Rb3Ho2TmO6 (C2/m); r2SCAN; average volume per atom 16.7 A^3/atom